Computed values

| formula | case | functional | remark | result |
|---|---|---|---|---|
| neutral hydrolysis in water of the Si–C linkage in SiF₃–CH₂Cl (cluster model of a low-k film as made or after plasma exposure) | +3 explicit H2O, pure H2O, associative | DLPNO-CCSD(T)/CBS//B3LYP-D4 plus ωB97M-V/SMD solvation | this method missed its lab check; in ωB97M-V/SMD it lies below a neighboring minimum, so is no barrier from that side | Gibbs energy of the second transition state relative to the separated reactants (H transfer, 25 °C) 24.0 kJ/mol |
| HF-induced splitting of Si(OH)₃-OSi(OH)₃ (SiO₂ model cluster) at its Si–O bond under aqueous conditions | extra explicit waters: 2, etchant: 1 M, mechanism: associative | ωB97M-V/C-PCM//B3LYP-D4 | this method missed its lab check; in ωB97M-V/SMD it lies below a neighboring minimum, so is no barrier from that side | Gibbs energy of the second transition state relative to the separated reactants (H transfer, 25 °C) 43.5 kJ/mol |
| NH₃-assisted hydrolysis of the Si–N bond in the silicon nitride cluster model Si(NHSiH₃)(NH₂)₂-NHSiH₃ in aqueous solution | extra explicit waters: 3, etchant: 1 M, mechanism: associative | ωB97M-V/SMD//B3LYP-D4 | this method missed its lab check; in ωB97M-V/SMD it lies below a neighboring minimum, so is no barrier from that side | Gibbs energy of the second transition state relative to the separated reactants (2 H transfers, 25 °C) 64.1 kJ/mol; Gibbs energy of the fourth transition state relative to the separated reactants (Si-N breaks, 25 °C) 35.0 kJ/mol |
| the aqueous cleavage of the Si-Ge bond of SiH2(GeH3)-GeH3 (a cluster model of SiGe) by water | 2 further explicit waters, in pure water, direct path with no adduct | PBE0-D3(BJ)/SMD//B3LYP-D4 | this method missed its lab check; in ωB97M-V/SMD it lies below a neighboring minimum, so is no barrier from that side | Gibbs energy of the second transition state relative to the separated reactants (2 H transfers, 25 °C) 97.7 kJ/mol |
| aqueous cleavage of the Si-B bond of SiH2(OH)-BH3⁻ (a cluster model of boron-doped silicon) by HF2⁻ with NH4⁺ | 3 extra explicit H2O, [preassociated etchant] = 1 M, direct route, no adduct | DLPNO-CCSD(T)/CBS//B3LYP-D4 plus ωB97M-V/SMD solvation | this method missed its lab check; no saddle was found, so a constrained structure stands in for it | Gibbs energy of the second transition state relative to the separated reactants (Si-F forms and Si-B breaks, 25 °C) 51.6 kJ/mol |
| the aqueous cleavage of the Si-Si bond of Si(SiH3)F2-SiH3 (a cluster model of silicon) by OH⁻ | 6 further explicit waters, etchant at 1 mol/L, associative path | LC-ωPBE-D3(BJ)/SMD//B3LYP-D4 | this method missed its lab check; the vibrations don't confirm a saddle | Gibbs energy of the second transition state relative to the separated reactants (Si-Si breaks, 25 °C) 0.1 kJ/mol |
| aqueous cleavage of the Ge-Ge bond of Ge(OGeH3)2(GeH3)-GeH3 (a cluster model of germanium under its native oxide) by F⁻ | extra explicit H2O: 3, etchant: 1 mol/L, pathway: direct, no adduct | r2SCAN-D4/SMD//B3LYP-D4 | this method missed its lab check; no saddle was found, so a constrained structure stands in for it; in ωB97M-V/SMD it lies below a neighboring minimum, so is no barrier from that side | Gibbs energy of the second transition state relative to the separated reactants (Ge-O forms, 25 °C) 108.8 kJ/mol |
| aqueous oxidation of the Si-Si bond of Si(AsH2)(SiH3)(OH)-SiH3 (a cluster model of silicon with arsenic) by H2O2 | extra explicit H2O: 3, etchant: 1 mol/L, reaction type: multistep oxidation | r2SCAN-D4/SMD//B3LYP-D4 | this method missed its lab check; in ωB97M-V/SMD it lies below a neighboring minimum, so is no barrier from that side | Gibbs energy of the second transition state relative to the separated reactants (H transfer, 25 °C) 61.5 kJ/mol |
| aqueous cleavage of the Ge-O bond of Ge(GeH3)3-OH (a cluster model of germanium) by F⁻ | extra explicit waters: 3, etchant: 1 M, mechanism: associative | ωB97M-V/SMD//B3LYP-D4 | this method missed its lab check; in ωB97M-V/SMD it lies below a neighboring minimum, so is no barrier from that side | Gibbs energy of the second transition state relative to the separated reactants (Ge-O breaks and H transfer, 25 °C) 74.5 kJ/mol |
| wet-etch step in which H₃PO₄ and H₃O⁺ in water jointly break the Si-N bond of the SiCN cluster model Si(CH₂SiH₃)(OH)₂-NHSiH₃ | reactants plus 3 explicit H2O, preformed etchant complex conc. 1 M, associative mechanism | PBE0-D3(BJ)/SMD//B3LYP-D4 | this method missed its lab check; in ωB97M-V/SMD it lies below a neighboring minimum, so is no barrier from that side | Gibbs energy of the second transition state relative to the separated reactants (Si-N breaks, 25 °C) 8.6 kJ/mol |
| In(OH)₂(H₂O)–AsH₂ + H₃O⁺(aq) (In–As acid hydrolysis, InAs cluster model) | hydrolysis in 1 M etchant with 6 extra explicit solvent waters | PBE0-D3(BJ)/SMD//B3LYP-D4 | this method missed its lab check; the vibrations don't confirm a saddle; includes the metal's uptake of water; the metal may hold too few waters | Gibbs energy of the second transition state relative to the separated reactants (In-As breaks, 25 °C) 26.3 kJ/mol |
| aqueous-phase Si–Cl bond breaking by F⁻ attack on a Si(SiH₃)₃–Cl cluster representing silicon after halogen etching | extra explicit waters: 6, etchant: 1 M, mechanism: associative | ωB97M-V/C-PCM//B3LYP-D4 | this method missed its lab check; no saddle was found, so a constrained structure stands in for it | Gibbs energy of the second transition state relative to the separated reactants (Si-Cl breaks, 25 °C) -31.9 kJ/mol |